Calculated properties

We ran r2SCAN on In4AlP3N2 (Cm) and found that its mixing enthalpy with respect to Imm2 In4AlP5 and Imm2 In4AlN5 is 112.5 meV/atom.